Simulation summary

crystal  symmetry  system  method  computed band gap [eV]
VSn$_4$Se$_{10}$  C2/m  nanosheet, 1 layer  HSE06+D3(BJ)  0.00
WMoO$_6$  Pm  -  HSEsol  2.68
Zr$_2$CoNiSb$_2$  I-42d  -  HSE06  0.00
Nb5VMo6Si4  C2  -  LDA  0.00
(010)-oriented W$_2$CoNi surface  C2/m  6.9 Å film  PBEsol+DMFT  0.00
(10-10)-oriented Li$_4$SrBi$_2$ surface  R-3m  6.9 Å film  HSE12  0.00
(100)-oriented disilicon carbide surface  I-4m2  9.7 Å film  PBEsol  0.00
(10-10)-oriented NiGaF$_6$ surface  R-3  5.6 Å film  LDA  0.52
Y3AgAl3Ge2  P-62m  (10-10) surface, 12.1 Å film  PBEsol  0.00
(11-20)-oriented Hf$_4$InGaN$_2$ surface  P-6m2  6.4 Å film  PBEsol  0.00
(100)-oriented Rb$_2$MgCl$_2$I$_2$ surface  I4/mmm  5.1 Å film  r2SCAN  4.29
K$_2$Cd$_2$F$_2$BrCl$_3$  Pm  -  PBEsol  3.53
Sb8TeSe2  C2/m  -  rev-vdW-DF2  0.00
Fe5Ga  Cmmm  (100) surface, 3.9 Å film  HSE12  0.00
Sn3Ge2Si  Cm  -  PBEsol  0.00
(010)-oriented Ba$_3$Sr$_2$Pd surface  Immm  9.3 Å film  HSE06  0.00
Ru$_4$RhNi  P3m1  -  HSE06  0.00
(11-20)-oriented SrMgAu$_2$Ge$_2$ surface  P-3m1  8.9 Å film  HSE06  0.00
Co$_4$InS$_8$  F-43m  -  PBEsol+DMFT  0.00
(110)-oriented Ru$_2$CoCuAl$_2$ surface  P4/mmm  6.1 Å film  HSE06  0.00
Hg2SeS  Cm  -  HSE06  0.19
Al$_4$GaP$_3$As$_2$  Cm  -  HISS+SOC  2.19
(110)-oriented MoIr$_3$Al$_2$ surface  P4/mmm  12.2 Å film  r2SCAN  0.00
ScZr$_3$In$_3$  -  film, in (0001) orientation,, about 12 Å thick (on the ordered crystal's own axes), with Ga for the outermost In  HSE06  0.00